DFT results

According to HISS, interstitial O in amorphous In-Ga-Zn oxide (In:Ga:Zn = 1:1:2) (at a site where it rests at charge 0 as a peroxide ion, with O bonded to Ga at 2.14 Å, Zn at 2.16 Å, In at 2.22 Å, and O bonded to Ga at 1.91 Å, Zn at 2.10 Å, Zn at 2.11 Å, Fermi level at the conduction band minimum, against ½O2) (remark: a learned potential made the glass; not checked against measurements, and a related check on crystals missed; a single hole may be bound too weakly; one site in one model) has a formation energy (charge -1) of 0.36 eV. According to LDA, a 4-layer stack of H-MoTe2 in AbA BcB CaC AbA stacking (sites lettered from the bottom, anions in capitals) (remark: not checked against measurements) has a lattice constant (fixed at the lone layer's) of 3.465 Å, an electrostatic potential step (vacuum above minus below) of -209.0 mV and an out-of-plane 2D polarization (positive upward) of -1.851 pC/m. According to transition-state theory on rev-vdW-DF2//r²SCAN+rVV10, the reaction HfCp2Me2 → Hf(C5H5)2Me* + Me* (HfCp2Me2 = bis(cyclopentadienyl)dimethylhafnium) at a full inhibitor layer of trimethoxy(propyl)silane (bound by Si(nPr)(OMe)3 → SiC5H13O2* + CH2O* + ½ H2; 2.0 per nm²) on bare W(110) slab (supercell area 1.48 nm², p_gas = 10 Pa) (remark: not checked against measurements; an unconfirmed saddle; the inhibitors move aside, over an unknown barrier; with estimated vibrations) has a Arrhenius activation energy of the reaction from the adsorbed state (250 °C) of 1.59 eV, a log10 of the rate constant of the reaction from the adsorbed state in s⁻¹ (250 °C) of -5.3 and a log10 of the forward rate per site in s⁻¹, ignoring the reverse reaction (250 °C) of -13.2. At the RPBE level, Sn on Ti's site next to a vacancy of Ti in C54 TiSi2 (space group Fddd) (in the lowest form on its migration path) (remark: a rival form or path lies close; not checked against measurements) shows a relaxation volume of 9.0 Å³. At the DD-PBE0 on r²SCAN geometries level, an added Ru atom in a-Si₃N₄ (q = +3 e, Fermi level in mid-gap, arithmetic mean over the global-minimum sites of the cells) (remark: not checked against measurements; a learned potential made the glass; the guest binds to a flaw of the glass in some cells) shows a solution energy (against a free Ru atom) of -0.41 eV. According to PBE0-D3(BJ)//ωB97X-D3(BJ), the polar dissociation of an isolated CoBr₂ molecule to CoBr⁺ and Br⁻ by electron impact (remark: not checked against measurements) has a thermochemical threshold energy at 0 K of 8.84 eV. At the harmonic transition-state theory on optB88-vdW//rev-vdW-DF2 level, the elementary step OSiO* + * → SiO* + O* on NbSi₂(101̄2) with Si termination (remark: the same calculation in rev-vdW-DF2 missed its lab check on barriers; the surface itself rearranges; the barrier may be too low, as DFT didn't follow the whole path) shows a log10 of the forward rate constant in s⁻¹ (200 °C) of 7.4, a log10 of the forward rate constant in s⁻¹ (300 °C) of 8.4, a log10 of the forward rate constant in s⁻¹ (400 °C) of 9.1 and a log10 of the backward rate constant in s⁻¹ (300 °C, per site at unit coverages) of 7.1. According to CCSD(T)//ωB97X-D3(BJ), the gas-phase ion-pair formation e⁻ + InMeBr2 → InMeBr⁺ + Br⁻ + e⁻ (remark: not checked against measurements) has a thermochemical threshold energy at 0 K of 7.00 eV. According to r²SCAN + Boltzmann transport with a constant relaxation time, TiNiSi-type LaPtSn (r²SCAN meta-GGA geometry, axes labelled c, a, b from longest to shortest) (remark: this method missed its lab check on Hall coefficients for a constant mean free path; the mean Hall coefficient's sign depends on the scattering that is assumed; so anisotropic that a polycrystal's value can lie far from the mean) has an ordinary weak-field Hall coefficient at 295 K (negative if electron-like) (field along a) of 7.51 ×10⁻¹⁰ m³/C, an ordinary weak-field Hall coefficient at 295 K (negative if electron-like) (field along b) of -4.32 ×10⁻¹⁰ m³/C, an ordinary weak-field Hall coefficient at 295 K (negative if electron-like) (field along c) of 5.77 ×10⁻¹⁰ m³/C and an ordinary weak-field Hall coefficient at 295 K (negative if electron-like) (averaged over directions) of 2.99 ×10⁻¹⁰ m³/C. At the scalar-relativistic CCSD(T) level, a single gas-phase pair of neutral Mn and Ta atoms (zero of energy at infinitely separated atoms, lowest electronic state obtained) (remark: not checked against measurements; lacks spin-orbit coupling, which matters here; less sure, as one determinant describes the pair poorly) shows an interaction energy (1.1 Å apart) of 68.30 eV, an interaction energy (1.2 Å apart) of 38.22 eV, an interaction energy (1.3 Å apart) of 20.45 eV, an interaction energy (1.4 Å apart) of 10.07 eV, an interaction energy (1.8 Å apart) of -0.346 eV and an interaction energy (2 Å apart) of -0.486 eV. At the r²SCAN-D4//ωB97X-D3(BJ) level, dissociative ionization of gaseous PtCl(CO) to PtCl⁺ + CO + 2e⁻ by electron impact (remark: not checked against measurements) shows a thermochemical threshold energy at 0 K of 12.46 eV. At the transition-state theory on r²SCAN+rVV10 level, the reaction Ru(EtCp)2 → C14H17Ru* + H* (by C-H scission; Ru(EtCp)2 = bis(ethylcyclopentadienyl)ruthenium) on bare Mo(110) slab (supercell area 1.12 nm², p_gas = 10 Pa) (remark: this method missed its lab check on sticking probabilities; crowded by its periodic images) shows a log10 of the reverse rate constant in s⁻¹ (250 °C) of 1.1 and a log10 of the reaction probability per collision (250 °C) of 0.0. At the PBE0-D3(BJ) level, the gas-phase reaction Al(CH3CH(CH2)CH3)2(Me-amd) → Al(CH3CH(CH2)CH3)(Me-amd)(CH3) + CH3CHCH2 (Me-amd: N,N'-dimethylacetamidinate) (remark: the same calculation in ωB97M-V missed its lab check) shows a reaction enthalpy at 298 K of 89.4 kJ/mol and a reaction entropy at 298 K and 1 bar of 196 J/(mol K). According to LAK on r²SCAN geometries, heavily germanium-doped 3C-SiC (F-43m, doping concentration 1.8×10²¹ cm⁻³, 3.7% C-site substitution) (regularly spaced neutral dopants, constrained to the pristine r2SCAN cell, no SO coupling) (remark: not checked against measurements; the valence band edge is ill-defined) has a calculated mean energy of the Ge p level in the gap (above the valence band edge) of 0.35 eV, a calculated bottom of the Ge p level in the gap (above the valence band edge) of -0.79 eV, a calculated top of the Ge p level in the gap (above the valence band edge) of 0.84 eV, a filling of the Ge p level in the gap of 100 % and a share on Ge of the Ge p level in the gap of 28 %. At the DD-PBE0 on HSE06 geometries level, a vacancy of B next to a vacancy of N in BN (space group F-43m) (charge +1, spin 1/2, about Cs symmetry, nucleus: B with 4 N at 1.52 to 1.58 Å, 1.52 Å from the atom with the most spin, mean of 2 alike) shows an isotropic ¹¹B hyperfine coupling a of -18.0 MHz, an axial ¹¹B hyperfine coupling b (A∥ = a + 2b) of 3.02 MHz, a quadrupole coupling eQVzz/h of ¹¹B of -0.62 MHz and a net spin on the atom (in its Voronoi cell) of -0.004 electrons. According to r²SCAN-D4//ωB97X-D3(BJ), the gas-phase DEA channel WF₂(NH₂) + e⁻ → WF₂⁻ + NH₂ (remark: not checked against measurements; a ground state's spin is unsure) has a thermochemical threshold energy at 0 K of 3.07 eV.